Calculated properties

compound  space group  theory  mean atomic volume [Å3/atom]
Ta2Nb2C3  R-3m  r²SCAN  12.4
Ca2Cu(PO4)2  P-1  r2SCAN+U  12.8